DFT results

| Compound | Space group | Case | Functional | Remark | Defect formation enthalpy ΔH_f [eV] |
|---|---|---|---|---|---|
| PtCo2Te4 | No. 227 | neutral Pt(Co), pure-element reservoirs, 28-atom supercell | r2SCAN+rVV10 | - | -0.62 |
| Ga8Al3 | C2/m | neutral Al vacancy (next to 1 Al and 11 Ga), 44-atom cell, Ga-rich | DFT-HSE06 | doubtful: it includes the strain energy of another functional's geometry | 0.09 |
| SnPb7Se3Te5 | No. 1 | neutral Se(Pb) (site 5 of 7), pure-element reservoirs, 32-atom supercell | DFT-r2SCAN | - | 2.07 |
| V2W | I4/mmm | neutral W vacancy, 27-atom cell, V-rich | DFT-r2SCAN | - | 3.28 |
| MgGeP2 | No. 115 | neutral V(P), pure-element reservoirs, 32-atom supercell | MS0 | - | 2.06 |
| ordered In0.75Al0.25As | No. 121 | neutral As(Al), pure-element reservoirs, 40-atom supercell | vdW-DF3-opt2 | doubtful: it includes the strain energy of another functional's geometry | 2.17 |
| Ta2Mo2S3Se5 | P3m1 | neutral Ta-on-Mo antisite (site 2 of 2), 36-atom cell, from the pure elements | DFT-HSE06 | doubtful: it includes the strain energy of another functional's geometry | -0.43 |
| Fe4MoMg | No. 216 | neutral H(i), pure-element reservoirs, 24-atom supercell | r2SCAN+rVV10 | doubtful: it includes the strain energy of another functional's geometry | 0.15 |
| Ge2C | I41/amd | neutral O interstitial, 30-atom cell, C-rich | DFT-HSE06 | doubtful: it includes the strain energy of another functional's geometry | -1.57 |
| CdZnIn4O8 | C2/m | neutral Zn interstitial, 28-atom cell, from the pure elements | DFT-PBEsol | - | 1.53 |
| Ga3Zn7 | No. 2 | neutral V(Zn) (site 2 of 4), 30-atom supercell, Zn-rich conditions | r2SCAN+SOC | doubtful: it includes the strain energy of another functional's geometry | 0.11 |
| Zn2Ni9Sb | No. 123 | neutral V(Zn), pure-element reservoirs, 48-atom supercell | DFT-r2SCAN | - | 2.44 |